C2H5 adsorbed on Ru(0001)
functional: rev-vdW-DF2
remark: this method missed its lab check
formation energy referenced to gas-phase CH₄ and H₂: 0.74 eV